Computed values

Q: What does PBE+D3(BJ) give for rhombohedral BiScSe₂Te (R3m)?
A: The C13 is 19.28 GPa, the C33 is 49.19 GPa, the C44 is 18.88 GPa and the Poisson's ratio νH in the Hill approximation is 0.254.

Task: estimate the GGA-PBEsol result for Cd2AsCl (P3m1) (at 1.5 GPa).
Answer: cell volume per atom 27.1 Å3/atom

Q: What does GGA-PBE give for hexagonal AgZn₃ (P6̄m2) (+2.4% biaxial strain parallel to (0001)) (remark: doubtful)?
A: The density of electronic states g(E) within roughly 0.2 eV on either side of the Fermi level is 0.241 states/eV per atom, the mean Fermi velocity ⟨vF⟩ is 11.18 10⁵ m/s, the strain energy is 5.611 meV/atom and the average in-plane normal stress (+ tensile, − compressive) is 3.076 GPa.

Q: What does EAM (force field) give for W2Ag (Fmmm) (-1.5% uniaxial strain along [100])?
A: The strain energy is 2.992 meV/atom and the stress along the uniaxial loading direction (positive for tension) is -3.741 GPa.

Q: What does RPBE give for Ni (Fm-3m)?
A: The total magnetic moment per atom is 0.66 μ_B/atom.
In experiments on it, the saturation moment per atom is 0.61 μB (fcc, 298 K).

Q: What does r²SCAN give for rhombohedral Al₄NPAs₂ (R3m)?
A: The cell volume per atom is 18.9 Å3/atom.

Task: estimate the LDA result for rhombohedral Hf₂Si₃C₅ (R3m).
Answer: cell volume per atom 12.1 Å3/atom

Task: estimate the GGA-PBE result for tetragonal Zr₃Si₅C₈ (P4̄).
Answer: hole conductivity effective mass (directional harmonic mean) 0.720 m0